formula, symmetry, case, theory, work function [eV]
FeSc4Te, C2/c, "(001) face, 7.6 Å film", GGA-PBEsol, 3.11